Simulation summary

rev-vdW-DF2 run on GeBi2Se4 in R-3m, pressurized to 1.5 GPa finished: computed minimum direct energy gap = 0.190 eV
rSCAN run on Sr2Ni2Ru2SiGe3 in C2 (remark: doubtful: it includes the strain energy of another functional's geometry) finished: ΔH_mix relative to SrNiRuGe2 (I-4m2) and SrNiRuSi2 (I-4m2) = -2.250 meV/atom
DFT-HSE06 run on Sr2PdO3 in Immm finished: computed energy band gap = 2.07 eV
SevenNet-0 (machine-learned potential) run on InSnF5 in Immm finished: formation energy per atom = -2.27 eV atom⁻¹